Simulation summary

1. clean Cu(111), ordered monolayer of the sulfonic acid C18H38O3S (R-SO3H → RSO3* + ½ H2, R = octadecyl), molecules packed at 5.21 per nm², 2 to a cell: rev-vdW-DF2 (remark: this kind of calculation missed its lab check) ML thickness (top atom of uncoated substrate to top atom of film, leaving out H) 23.1 Å